Computed values

Compound	Space group	Method	Formation energy per atom [eV atom⁻¹]
hexagonal Cr<sub>3</sub>Fe<sub>3</sub>SiAs<sub>2</sub>	#189	r2SCAN	-0.2
orthorhombic Sr<sub>2</sub>PdPtSn<sub>4</sub>	#38	r2SCAN	-0.7